We ran LAK + Landauer transport on interstitial O at the Σ3 (112)[1-10] symmetric tilt grain boundary in L12 Al3Sc (0.61 solutes per nm² of boundary) (remark: the same calculation in r2SCAN missed its lab check on pure metals' clean boundaries; may not be converged) and found that its segregation-induced change in GB specific resistance is -0.010 fΩ m², its RA product is 1.77 fΩ m², its mean probability of electron backscattering at the interface is 49.8 % and its area-normalized Landauer conductance is 0.2816 ×10¹⁵ S/m².

When the Ru(CO)3⁻ + NH3 channel of dissociative attachment to Ru(CO)3(NH3) in the gas phase is calculated with CCSD(T)//ωB97X-D3(BJ) (remark: not checked against measurements; some of this molecule's thresholds have a large triples correction), the thermochemical threshold at 0 K is -0.29 eV.

When strontium at the germanium position (Sr_Ge) in Ge4SeS3 in P-1, triclinic (atomically ordered alloy, substitution at the 2i Wyckoff site, 3 neighbouring S atoms, average site–S distance 2.44 Å) is calculated with r²SCAN+rVV10, the d_min(Sr–S), q = 0 is 2.92 angstrom and the off-center displacement of Sr (charge state 0) is 0.51 angstrom.

We ran r²SCAN+rVV10//rev-vdW-DF2 on the reaction Co(Me-amd)2(g) + 7/4 SiH(CH3)3(g) → Co(s) + 7/4 Si(CH3)3(N(C(CH3)(NCH3))(CH3))(g) + 1/4 N2(g) + CH4(g) (Me-amd: N,N'-dimethylacetamidinate) (remark: this method missed its lab check, putting depositions too far uphill) and found that its ΔE_rxn (electronic) is -2.85 eV, its reaction Gibbs energy at 200 °C with all gaseous species at partial pressures of 1 bar is -2.73 eV, its reaction Gibbs energy at 300 °C with all gaseous species at partial pressures of 1 bar is -2.73 eV and its reaction Gibbs energy at 400 °C with all gaseous species at partial pressures of 1 bar is -2.73 eV.

We ran HSE06 on sodium at the aluminum position (Na_Al) in 2H-AlN (charge 0, spin 1, about Cs symmetry, nucleus: Al with 4 N at 1.87 to 1.91 Å, 1.91 Å from the atom with the most spin, mean of 2 alike) (remark: the isotropic part lacks core polarization) and found that its ²⁷Al principal hyperfine constant Aii (smallest in magnitude) is -11.0 MHz, its ²⁷Al principal hyperfine constant Aii (middle in magnitude) is -12.4 MHz and its largest-magnitude principal value of the ²⁷Al hyperfine tensor is -12.7 MHz.

When a complex of gallium at the silicon position and interstitial hydrogen (Ga_Si–H_i) in α-quartz SiO2 (minimum-energy configuration at every charge state) is calculated with HSE06 (remark: the pair may not be bound; not checked against measurements), the ΔE^f (q = -2, EF = Ev, hydrostatic, ΔV/V0 = -1.5%) is 70 meV, the ΔE^f (q = -2, EF = Ev, hydrostatic, ΔV/V0 = +1.5%) is -74 meV, the formation energy at -2% (001) biaxial strain relative to the unstrained crystal, charge state -2, Fermi level at the valence band maximum is 205 meV, the formation energy at +2% (001) biaxial strain relative to the unstrained crystal, charge state -2, Fermi level at the valence band maximum is -250 meV, the ΔE_form (-1% strain, uniaxial stress ∥ [100], q = -2, EF at VBM, most stable orientation) is 44 meV and the ΔE_form (+1% strain, uniaxial stress ∥ [100], q = -2, EF at VBM, most stable orientation) is -93 meV.

When F solute atom at an Se lattice site near the I2 SF on (0001) of cadmium selenide CdSe in P63mc, hexagonal (charge state +1) is calculated with HSE06 on r²SCAN geometries (remark: not checked against measurements), the dopant segregation energy at the site closest to the fault plane, taken from the side of the polar fault with the lower dopant energy, negative values meaning segregation is favored is 0.047 eV and the minimum segregation energy over sites near the planar fault, for the side of the polar fault on which the defect has the lower energy, negative if bound to the fault is 0.000 eV.

When interstitial Ru in 4H-SiC in P63mc (4H polytype, charge +1, spin 1/2, about Cs symmetry, nucleus: Si with 4 C at 1.86 to 1.93 Å and 1 Ru at 2.63 Å, 2.63 Å from the atom with the most spin) is calculated with DD-PBE0 on HSE06 geometries (remark: the isotropic part lacks core polarization), the isotropic ²⁹Si hyperfine parameter A_iso is -40.2 MHz and the axial component b of the ²⁹Si hyperfine tensor (A∥ = a + 2b) is -1.47 MHz.